Computed values

formula  symmetry  case  method  result
tetragonal Al5As4Sb  No. 119  (001) in-plane biaxial strain of +1%, no out-of-plane cell relaxation  PBEsol  average distance from each atom to its closest neighbor 2.506 Å; shortest Al–X distance (X in the first shell) 2.491 Å; maximum first-shell bond length around aluminum 2.632 Å
trigonal BaCd2P2  No. 164  (0001) in-plane biaxial strain of -2.4%, no out-of-plane cell relaxation  PBE  average distance from each atom to its closest neighbor 2.750 Å; shortest Ba–X distance (X in the first shell) 3.211 Å; maximum first-shell bond length around barium 3.211 Å
Zn3InScO6  R3m  on the lattice of Zn3InAlO6  r²SCAN  average distance from each atom to its closest neighbor 1.939 Å; average Sc-site bond length (5 nearest neighbors) 1.961 Å
tetragonal CaO6Sn2Sr  No. 123  cell parameters taken from SrCaTi2O6  PBE  average distance from each atom to its closest neighbor 2.117 Å; average Sn-site bond length (6 nearest neighbors) 1.957 Å